interstitial F in amorphous In-Ga-Zn oxide (In:Ga:Zn = 1:3:2), at a site where it rests at charge -1 as a fluoride ion, with F bonded to Ga at 2.01 Å, Zn at 2.10 Å, Fermi level at the conduction band minimum, against ½F2; HISS (remark: a learned potential made the glass; not checked against measurements; one site in one model); formation energy at charge -1 -3.70 eV
InGaZnO4 in the amorphous state, O atom (neighbours Ga at 1.85 Å (which has 4 O), Ga at 1.89 Å (4 O), Zn at 1.93 Å (4 O)), defect-free, melt-quenched sample 5, broadened by 1 eV, energy scale aligned to the experimental peak of ZnO; r2SCAN with a full core hole (remark: such values missed their lab check; a learned potential made the glass); photon energy at which the O K-edge absorption cross section first reaches 0.25 Mb 532.69 eV; spectral centroid Ec of the oxygen K-edge absorption in the range 528 to 548 eV 538.38 eV; X-ray energy at which the O K-edge absorption has its only peak 535.5 eV